Calculated properties

Formula, Space group, Functional, Remark, Result
PtAgCu5Al, R3m, EAM (force field), -, C11 171.1 GPa; C12 80.96 GPa; C13 55.66 GPa; C33 183.1 GPa; C44 18.56 GPa
rhombohedral Ti2Ir3Sn2, R3m, PBEsol, doubtful: the cell is unstable against strain in DFT, C11 229.3 GPa; C12 225.7 GPa; C13 142.7 GPa; C33 264.0 GPa; C44 19.02 GPa
tetragonal In8Se, I4/mmm, PBEsol, doubtful: the cell is unstable against strain in DFT, C11 29.64 GPa; C12 42.23 GPa; C13 49.99 GPa; C33 29.73 GPa; C44 7.57 GPa
Ag3ZnIn3, P63/mmc, PBEsol, doubtful: the cell is unstable against strain in DFT, C11 38.93 GPa; C12 91.07 GPa; C13 69.51 GPa; C33 98.08 GPa; C44 12.82 GPa
cubic Ag4GeSb3, Pm-3m, PET-OMat-S (machine-learned potential), -, C11 105.7 GPa; C12 23.76 GPa; C44 -2.04 GPa; frequency of the highest optical mode at Γ in the computed cell 132.3 1/cm
SiC2N4, Pn-3m, HSE06, -, C11 113.1 GPa; C12 114.1 GPa; C44 -1.00 GPa
rhombohedral BaLaNO, R3m, PBEsol, doubtful: the cell is unstable against strain in DFT, C11 140.4 GPa; C12 89.05 GPa; C13 61.07 GPa; C33 157.3 GPa; C44 -4.06 GPa
Ba2CoVO6, Fm-3m, PET-OMat-S (machine-learned potential), -, C11 -822.4 GPa; C12 625.3 GPa; C44 99.93 GPa; frequency of the highest optical mode at Γ in the computed cell 670.9 1/cm
cubic TaIrZn2, F-43m, PET-MAD-S 1.6+D3(BJ) (machine-learned potential), doubtful: the cell is unstable against strain in DFT, C11 187.9 GPa; C12 200.3 GPa; C44 61.58 GPa
tetragonal Sc2BiO, P4/nmm, SevenNet-l3i5 (machine-learned potential), -, C11 119.7 GPa; C12 132.7 GPa; C13 36.58 GPa; C33 182.2 GPa; C44 0.24 GPa
tetragonal La2Ni2O5, P42/m, MACE-MPA-0 (machine-learned potential), -, C11 153.7 GPa; C12 123.1 GPa; C13 46.40 GPa; C33 247.9 GPa; C44 26.08 GPa
rhombohedral CoNiCu4, R-3m, SevenNet-l3i5 (machine-learned potential), -, C11 124.0 GPa; C12 110.4 GPa; C13 113.0 GPa; C33 122.7 GPa; C44 -2.50 GPa
tetragonal InAu7Ge2, I4/mmm, MACE-MPA-0 (machine-learned potential), -, C11 100.4 GPa; C12 78.66 GPa; C13 87.39 GPa; C33 100.7 GPa; C44 12.43 GPa
rhombohedral Sc3ZnN, R-3c, MACE-MPA-0 (machine-learned potential), -, C11 188.4 GPa; C12 64.17 GPa; C13 46.11 GPa; C33 194.2 GPa; C44 -37.80 GPa
trigonal PdTl2F6, P-3m1, SevenNet-l3i5 (machine-learned potential), -, C11 44.70 GPa; C12 20.80 GPa; C13 12.33 GPa; C33 21.19 GPa; C44 -1.34 GPa
tetragonal CaMgSi2P4, I-4, PBEsol, doubtful: the cell is unstable against strain in DFT, C11 150.8 GPa; C12 57.28 GPa; C13 47.82 GPa; C33 42.85 GPa; C44 30.37 GPa
tetragonal BaMgO2, P4/nmm, PBEsol, doubtful: the cell is unstable against strain in DFT, C11 98.84 GPa; C12 175.0 GPa; C13 42.77 GPa; C33 173.6 GPa; C44 39.75 GPa
Zr2PdZn2, P4/mbm, PBEsol, doubtful: the cell is unstable against strain in DFT, C11 -25.36 GPa; C12 327.5 GPa; C13 109.2 GPa; C33 167.5 GPa; C44 82.83 GPa
trigonal SrCu2Se2, P-3m1, MACE-MPA-0 (machine-learned potential), doubtful: the cell is unstable against strain in DFT, C11 104.8 GPa; C12 38.63 GPa; C13 35.86 GPa; C33 109.5 GPa; C44 -2.95 GPa
tetragonal SrAu5Zn, I-4m2, PET-MAD-S 1.6 (machine-learned potential), -, C11 79.53 GPa; C12 130.6 GPa; C13 65.11 GPa; C33 166.5 GPa; C44 16.73 GPa
Sr8Ir4Co3Pt, R3m, SevenNet-l3i5 (machine-learned potential), -, C11 86.91 GPa; C12 57.57 GPa; C13 0.89 GPa; C33 2.83 GPa; C44 0.19 GPa; frequency of the highest optical mode at Γ in the computed cell 246.0 1/cm
RbCl3, R-3m, LDA, -, C11 13.84 GPa; C12 12.98 GPa; C13 11.59 GPa; C33 19.28 GPa